Task: estimate the r2SCAN result for rock-salt LiBr [Fm-3m] (at 1.5 GPa) (remark: doubtful).
Answer: hole mass (harmonic mean over directions) 0.884 m_e

Task: estimate the AM05 result for cubic HfO2 [Fm-3m].
Answer: hole mass (harmonic mean over directions) 0.706 m_e

Q: What does PBEsol give for a sheet of ScGeBiTe4?
A: The hole mass (harmonic mean over directions) is 0.365 m_e.

Task: estimate the PBEsol result for Zn4S3Te [Cm] (remark: doubtful).
Answer: hole mass (harmonic mean over directions) 0.323 m_e

Task: estimate the PBEsol result for ordered Sc₀.₅Al₀.₅N [No. 8] (-1.5% strain applied along the [001] axis).
Answer: hole mass (harmonic mean over directions) 0.902 m_e

Q: What does PBEsol give for GaB₂N₂P [No. 156]?
A: The hole mass (harmonic mean over directions) is 0.371 m_e, the shear modulus (Hill average) is 123.8 GPa, the Young's modulus (Hill average) is 310.1 GPa, the elastic constant C11 is 348.4 GPa and the elastic constant C12 is 163.9 GPa.

Q: What does LDA give for P₂SiWO₈ [No. 6]?
A: The hole mass (harmonic mean over directions) is 1.176 m_e.

Task: estimate the PBEsol result for LaYHf₂O₇ [No. 74] (-1% (100) biaxial strain).
Answer: hole mass (harmonic mean over directions) 0.749 m_e, energy relative to the unstrained cell 3.051 meV/atom and mean in-plane stress, positive in tension -3.511 GPa

Task: estimate the GLLB-SC result for α-Hg2MoO4 [C2/c] (+2.4% uniaxial strain along [001]).
Answer: hole mass (harmonic mean over directions) 0.682 m_e

Q: What does r2SCAN give for InAlO₃ [No. 161]?
A: The hole mass (harmonic mean over directions) is 2.735 m_e.

Q: What does PBE give for Al3Ga4As7 [R3m]?
A: The hole mass (harmonic mean over directions) is 0.128 m_e.

Task: estimate the r2SCAN result for Ga₄SiO₈ [No. 12] (at 1.5 GPa) (remark: doubtful).
Answer: hole mass (harmonic mean over directions) 4.377 m_e

When AlPO4 (α-quartz type, P3121) is measured, the Poisson's ratio is 0.09 (298 K, Hill average from single-crystal constants, ultrasonic pulse).
Q: What does PBEsol give for AlPO₄ [No. 82] (remark: doubtful)?
A: The hole mass (harmonic mean over directions) is 3.903 m_e and the Poisson's ratio (Hill average) is 0.089.

Task: estimate the vdW-DF-cx result for SnGeSi2O8 [Pm].
Answer: hole mass (harmonic mean over directions) 1.419 m_e

Q: What does r2SCAN give for Al₃PAs₂ [No. 44] (lattice fixed to that of Ga₃PAs₂)?
A: The hole mass (harmonic mean over directions) is 0.301 m_e.

Q: What does PBE give for Li₂ZrMoO₆ [No. 146] (at 5 GPa)?
A: The hole mass (harmonic mean over directions) is 2.040 m_e.

Q: What does GLLB-SC give for h-BN [P63/mmc] (+1% uniaxial strain along [0001]) (remark: doubtful)?
A: The hole mass (harmonic mean over directions) is 1.260 m_e.

Q: What does LDA give for Ba₃In₂O₆ [No. 139]?
A: The hole mass (harmonic mean over directions) is 1.176 m_e.

Task: estimate the PBE result for Sr₃SO₆ [No. 63] (at 2 GPa) (remark: doubtful).
Answer: hole mass (harmonic mean over directions) 1.446 m_e

Task: estimate the PBEsol result for ordered Si₂.₅Ge₀.₅N₄ [No. 6] (-0.75% strain applied along the [100] axis).
Answer: hole mass (harmonic mean over directions) 1.064 m_e, energy relative to the unstrained cell 0.551 meV/atom and uniaxial stress, positive in tension -2.064 GPa

Q: What does WC give for Ge₂Bi₂SeTe₄ [No. 8] (+1% (001) biaxial strain) (remark: doubtful: the gap is so narrow that the bands may be inverted)?
A: The hole mass (harmonic mean over directions) is 0.113 m_e.

Q: What does PBE give for a 2D form of ordered GaSe₀.₇₅S₀.₂₅ (remark: doubtful)?
A: The hole mass (harmonic mean over directions) is 2.717 m_e.

Task: estimate the PBEsol result for ordered LiCl₀.₈Br₀.₂ [No. 139] (at 12 GPa).
Answer: hole mass (harmonic mean over directions) 0.747 m_e

Task: estimate the RPBE result for ordered LiTa₀.₅Nb₀.₅O₃ [No. 83].
Answer: hole mass (harmonic mean over directions) 1.810 m_e